With r²SCAN+rVV10, we obtain for the etch step (*Ge)(*GeF)GeF2 + Cl2(g) → (*Ge)GeClF2 + *GeClF (Cl2 breaking the Ge-Ge chain bond; once the site has reacted with 1 F2) on mono-F-terminated Ge(110), one F per top-layer Ge (in-plane supercell area: 1.36 nm2) a zero-point correction to the reaction energy (from the separated reactants to the product) of 0.05 eV.
Calculations on the etch step F2(g) → F (on the site's neighbour Si) + F (on the site's own Si), with the surface's Si-Si parted (the first reaction of F2 near the Si-Si dimer bond of (*Si)2(*SiH)SiH; doped with As; As in place of a subsurface Si, two bonds from the site) on Si(100)-(2×1), with one H on each dimer atom (1.18 nm² cell) with r²SCAN+rVV10 (remark: a state is metallic, and so sensitive to the k-mesh; for very heavy doping, and the dopant's effect is uncertain by about 0.1 eV) yield a zero-point correction to the reaction energy (from the separated reactants to the product) of 0.08 eV.
With r²SCAN+rVV10, we obtain for the reaction La-O + HCl → La-Cl + H-O of one molecule with one La-O bond in La$_{2}$O$_{3}$ in non-crystalline form (one representative bond of length 2.46 Å between the attacked La (bound to 7 O) and the departing O (bound to 4 La, at 104°, 106° and 135° to the bond)) (remark: a learned potential made the glass; other bonds change too; the molecule falls apart with no barrier; the attacked bond doesn't fully break; includes a lasting rearrangement of the glass) a zero-point correction to the reaction energy (from the free gas and the empty glass) of 0.14 eV.
Calculations on the etch step HF(g) → F (on 1 Zn) + H (on 1 S), with the surface's Zn-S parted (HF splitting its H-F bond, starting over Zn and S) on adsorbate-free zinc-blende ZnS(110) surface (in-plane supercell area: 1.22 nm2) with r²SCAN+rVV10 (remark: the product is barely a minimum) yield a zero-point correction to the reaction energy (from the separated reactants to the product) of -0.01 eV.
Calculations on the reaction O-ZrCl3* + H2O → O-ZrCl2(OH)* + HCl (co-reactant's ligand exchange; following O-H* + ZrCl4 → O-ZrCl3* + HCl; the grafted Zr is bonded to one O and one OH of the surface) on HfO$_{2}$ (amorphous, OH coverage 6.7 nm⁻²) (computational cell spanning 1.19 nm^2) with r²SCAN+rVV10 (remark: one patch of a glass that a learned potential made) yield a zero-point correction to the reaction energy (from the separated reactants to the separated products) of -0.10 eV.
Calculations on the reaction In-O + NH3 → In-NH2 + H-O of one molecule with one In-O bond in In$_{2}$O$_{3}$ in non-crystalline form (reacting bond 2.15 Å, picked for a low product, attacked In CN(O) = 6, leaving O CN(In) = 4, angles to the bond 95°/103°/124°) with r²SCAN+rVV10 (remark: a learned potential made the glass; other bonds change too) yield a zero-point correction to the reaction energy (from the free gas and the empty glass) of 0.10 eV.
With r²SCAN+rVV10, we obtain for the reaction Hf-O + HCl → Hf-Cl + H-O of one molecule with one Hf-O bond in HfAl$_{2}$O$_{5}$ in non-crystalline form (at one 3.89 Å bond picked for a low transition state and for a low product, with the attacked Hf bonded to 6 O, and the leaving O to 1 Al and 2 Hf at angles of 64°, 67° and 134° to the bond) (remark: a learned potential made the glass; other bonds change too; the molecule falls apart with no barrier; the attacked bond doesn't fully break; counted from a lower form of the glass) a zero-point correction to the reaction energy (from the free gas and the empty glass) of 0.16 eV.
With r²SCAN+rVV10, we obtain for the ligand transfer F* + NbCl5 → Cl* + NbFCl4, which hands Cl to a top Zn atom (originally bonded to 5 F) on (110) ZnF$_{2}$ (in-plane supercell area: 1.65 nm2) (remark: the product has a lower form) a zero-point correction to the reaction energy (from the separated reactants to the separated products) of 0.00 eV.
Calculations on the reaction Ga-O + H2O → Ga-OH + H-O of one molecule with one Ga-O bond in amorphous InGaZnO4 (at one 2.13 Å bond picked for a low transition state, with the attacked Ga bonded to 5 O, and the leaving O to 2 Zn, 1 In and 1 Ga at angles of 93°, 121° and 129° to the bond) with r²SCAN+rVV10 (remark: a learned potential made the glass; other bonds change too; the molecule falls apart with no barrier) yield a zero-point correction to the reaction energy (from the free gas and the empty glass) of 0.11 eV.
With r²SCAN+rVV10, we obtain for the reaction Si-N + HCl → Si-Cl + H-N of one molecule with one Si-N bond in Si-rich a-SiN:H with 13 at.% H (Si$_{52}$N$_{56}$H$_{16}$ model) (at one 1.73 Å bond picked as typical, with the attacked Si bonded to 1 H, 2 N and 1 Si, and the leaving N to 3 Si at angles of 108° and 127° to the bond) (remark: the glass is a bond-switching model; the attacked bond doesn't fully break) a zero-point correction to the reaction energy (from the free gas and the empty glass) of 0.16 eV.
Calculations on the etch step *RuO + *F → RuOF(g) (the Ru is an adatom, and takes F from the terrace) on Ru(10-10) with a terrace F coverage of 4.4 nm⁻² (in-plane supercell area: 0.92 nm2) with r²SCAN+rVV10 (remark: r2SCAN+rVV10's magnetism here may be an artefact; the open-shell product is less sure) yield a zero-point correction to the reaction energy (to the separated products) of -0.04 eV.
With r²SCAN+rVV10, we obtain for the etch step (*N)SiF3 + ClF3(g) → *N(ClF2) + SiF4(g) (ClF3 breaking the last Si-N back bond; once the site has reacted with 2 HF) on amorphous Si$_{3}$N$_{4}$ surface with 4.3 F/nm² and 4.3 NH/nm² (Si center with bond distances of 1.57, 1.58 and 1.58 Å to F and 1.67 Å to N before reaction, 1.67 Å bond cleaved, 1.16 nm² simulation cell) (remark: its edge-sharing tetrahedra may be unusually reactive; one patch of a glass that a learned potential made; one site of one small amorphous model; the surface is metastable, as it has a lower form) a zero-point correction to the reaction energy (from the separated reactants to the separated products) of -0.01 eV.
Calculations on the reaction I* + H* → HI(g) (recombinative desorption) at neighbouring atoms of two dimers in one row (Si-I and Ge-H) on Si(001) 2x1 (rest of the surface covered with H) (computational cell spanning 2.36 nm^2) with r²SCAN+rVV10 yield a zero-point correction to the reaction energy (to the separated products) of -0.08 eV.
Calculations on the etch step *Ga + *NH2 + HBr(g) → *Ga-Br + NH3(g) (HBr turning NH2 into NH3; once the site has reacted with 1 HBr) on GaN(10-10) facet whose top Ga atoms each carry one OH and whose top N atoms each carry one H (lateral cell size: 0.99 nm²) with r²SCAN+rVV10 (remark: other bonds change too) yield a zero-point correction to the reaction energy (from the separated reactants to the separated products) of 0.04 eV.
Calculations on the reaction Hf-O + H2 → Hf-H + H-O of one molecule with one Hf-O bond in amorphous Hf2Si2O5N2 (at one 2.21 Å bond picked for a low transition state, with the attacked Hf bonded to 6 O, and the leaving O to 3 Hf at angles of 99° and 137° to the bond) with r²SCAN+rVV10 (remark: a learned potential made the glass; other bonds change too; the attacked bond doesn't fully break) yield a zero-point correction to the reaction energy (from the free gas and the empty glass) of 0.23 eV.
Calculations on the ligand transfer F* + BCl3 → Cl* + BFCl2, which hands Cl to a top Sc atom (originally bonded to 5 F; already with 2 Cl in place of as many F) on ScF$_{3}$(100) slab at its fivefold-coordinated site (in-plane supercell area: 1.62 nm2) with r²SCAN+rVV10 (remark: other bonds change too) yield a zero-point correction to the reaction energy (from the separated reactants to the separated products) of 0.02 eV.
Calculations on the reaction Zr-O + NH3 → Zr-NH2 + H-O of one molecule with one Zr-O bond in Zr$_{2}$Al$_{2}$O$_{7}$ in non-crystalline form (attack at the Zr of one ZrO7 unit, on a typical 2.17 Å bond whose leaving O is linked to 1 Al and 2 Zr at 97° and 107° to it) with r²SCAN+rVV10 (remark: a learned potential made the glass; other bonds change too; the attacked bond doesn't fully break) yield a zero-point correction to the reaction energy (from the free gas and the empty glass) of 0.13 eV.
Calculations on the ligand transfer F* + B(CH3)3 → CH3* + BF(CH3)2, which hands CH3 to a top Li atom (originally bonded to 5 F) on (100) LiF (in-plane supercell area: 1.18 nm2) with r²SCAN+rVV10 (remark: the ligand ends on another atom) yield a zero-point correction to the reaction energy (from the separated reactants to the separated products) of -0.04 eV.
Calculations on the reaction O-AlMeCl* + O3 → O-AlCl(OOOMe)* (oxidant's insertion; following O-H* + AlMe2Cl → O-AlMeCl* + CH4; the grafted Al is bonded to one O and two OH of the surface) on hydroxylated α-Al$_{2}$O$_{3}$(0001) with 15.3 bridging OH/nm² (1.37 nm² simulation cell) with r²SCAN+rVV10 yield a zero-point correction to the reaction energy (from the separated reactants to the product) of 0.18 eV.
Calculations on the etch step *GaCl2 + HCl(g) → *GaCl2-Cl + H (on 1 O), where Cl is shared with Ga (HCl splitting its H-Cl bond; once the site has reacted with 2 HCl) on bare β-Ga2O3(010) (1.37 nm² cell) with r²SCAN+rVV10 (remark: other bonds change too; the surface is metastable, as it has a lower form) yield a zero-point correction to the reaction energy (from the separated reactants to the product) of 0.14 eV.